compound, space group, system, method, remark, result
AlSb, -, "S dopant on a Sb site (SSb), charge state +1, free-carrier scattering neglected, defect concentration 1 × 10²⁰ cm⁻³", PBEsol (partly with r2SCAN force constants) + T-matrix and Boltzmann transport, the same calculation in r2SCAN missed its lab check on dopants that give free carriers, mode-averaged phonon scattering rate at 0.5 THz due solely to defect-induced mass disorder 0.043 ns⁻¹; mode-averaged phonon scattering rate at 1 THz due solely to defect-induced mass disorder 0.73 ns⁻¹; mode-averaged phonon scattering rate at 1.5 THz due solely to defect-induced mass disorder 6.5 ns⁻¹; mode-averaged phonon scattering rate at 2 THz due solely to defect-induced mass disorder 29 ns⁻¹; mode-averaged phonon scattering rate at 3 THz due solely to defect-induced mass disorder 95 ns⁻¹
BN, "F-43m, No. 216", "H dopant on a N site (HN), charge state 0, optimized geometry with off-center H, 1E20 defects/cc", PBEsol (partly with r2SCAN force constants) + T-matrix and Boltzmann transport, "the same calculation in r2SCAN missed its lab check; from a small supercell, whose images affect the defect strongly; rough, as a distortion around the defect is nearly unstable", mode-averaged phonon scattering rate at 3 THz due solely to defect-induced mass disorder 0.024 ns⁻¹; mode-averaged phonon scattering rate at 4 THz due solely to defect-induced mass disorder 0.075 ns⁻¹; mode-averaged phonon scattering rate at 6 THz due solely to defect-induced mass disorder 0.36 ns⁻¹; mode-averaged phonon scattering rate at 8 THz due solely to defect-induced mass disorder 1.1 ns⁻¹; mode-averaged phonon scattering rate at 12 THz due solely to defect-induced mass disorder 4.9 ns⁻¹; mode-averaged phonon scattering rate at 16 THz due solely to defect-induced mass disorder 18 ns⁻¹
wurtzite ZnO, P63mc, "Cu on Zn's site, charge +1, 2 unpaired electrons, no free-carrier scattering, 1e20 defects/cm³", PBEsol (partly with r2SCAN force constants) + T-matrix and Boltzmann transport, "the same calculation in r2SCAN missed its lab check on dopants that give free carriers; leaves out scattering by the defect's spin or reorientation; the change in the bonds probably reaches beyond the atoms calculated; from a small supercell, whose images affect the defect strongly; the longest shear waves are probably too slow; sensitive to a small gap between the defect's levels", mode-averaged phonon scattering rate at 0.5 THz due solely to defect-induced mass disorder 9.9e-06 ns⁻¹; mode-averaged phonon scattering rate at 1 THz due solely to defect-induced mass disorder 0.00016 ns⁻¹
3C-SiC, F-43m, "W on Si's site, neutral, 2 unpaired electrons, 1e20 defects/cm³", PBEsol (partly with r2SCAN force constants) + T-matrix and Boltzmann transport, "the same calculation in r2SCAN missed its lab check; leaves out scattering by the defect's spin or reorientation; from a small supercell, whose images affect the defect strongly; the force constants are rough; sensitive to a small gap between the defect's levels", mode-averaged phonon scattering rate at 2 THz due solely to defect-induced mass disorder 3.9 ns⁻¹; mode-averaged phonon scattering rate at 3 THz due solely to defect-induced mass disorder 55 ns⁻¹; mode-averaged phonon scattering rate at 4 THz due solely to defect-induced mass disorder 720 ns⁻¹; mode-averaged phonon scattering rate at 6 THz due solely to defect-induced mass disorder 120 ns⁻¹; mode-averaged phonon scattering rate at 8 THz due solely to defect-induced mass disorder 65 ns⁻¹; mode-averaged phonon scattering rate at 12 THz due solely to defect-induced mass disorder 68 ns⁻¹
bixbyite In₂O₃, -, "P dopant on an O site (PO), 1×10²⁰ cm⁻³ defects in the +3 charge state, P displaced on relaxation into an interstitial–vacancy-like pair, without phonon–carrier scattering", PBEsol (partly with r2SCAN force constants) + T-matrix and Boltzmann transport, the same calculation in r2SCAN missed its lab check on dopants that give free carriers, mode-averaged phonon scattering rate at 0.5 THz due solely to defect-induced mass disorder 0.00029 ns⁻¹; mode-averaged phonon scattering rate at 1 THz due solely to defect-induced mass disorder 0.0044 ns⁻¹; mode-averaged phonon scattering rate at 1.5 THz due solely to defect-induced mass disorder 0.022 ns⁻¹; mode-averaged phonon scattering rate at 2 THz due solely to defect-induced mass disorder 0.073 ns⁻¹; mode-averaged phonon scattering rate at 3 THz due solely to defect-induced mass disorder 0.25 ns⁻¹; mode-averaged phonon scattering rate at 4 THz due solely to defect-induced mass disorder 0.33 ns⁻¹
beta-Ga₂O₃, "C2/m, No. 12", "Si dopant on an O site (SiO), 3-fold O site (2 tetrahedral Ga neighbors), q = 0, off-site Si configuration, n_def = 1e20 cm⁻³", HSE06 (partly with r2SCAN force constants) + T-matrix and Boltzmann transport, the same calculation in r2SCAN missed its lab check; the longest shear waves are probably too slow, mode-averaged phonon scattering rate at 1 THz due solely to defect-induced mass disorder 0.0022 ns⁻¹
beta-Si₃N₄, -, "K dopant on a Si site (KSi), 1×10²⁰ cm⁻³ defects in the -3 charge state, K displaced on relaxation into an interstitial–vacancy-like pair, without phonon–carrier scattering", r2SCAN + T-matrix and Boltzmann transport, "this method missed its lab check on dopants that give free carriers; this method makes the pure crystal's conductivity far too high; rough, as a distortion around the defect is nearly unstable", mode-averaged phonon scattering rate at 2 THz due solely to defect-induced mass disorder 0.020 ns⁻¹; mode-averaged phonon scattering rate at 3 THz due solely to defect-induced mass disorder 0.15 ns⁻¹; mode-averaged phonon scattering rate at 4 THz due solely to defect-induced mass disorder 0.38 ns⁻¹; mode-averaged phonon scattering rate at 6 THz due solely to defect-induced mass disorder 3.1 ns⁻¹; mode-averaged phonon scattering rate at 8 THz due solely to defect-induced mass disorder 9.4 ns⁻¹; mode-averaged phonon scattering rate at 12 THz due solely to defect-induced mass disorder 9.5 ns⁻¹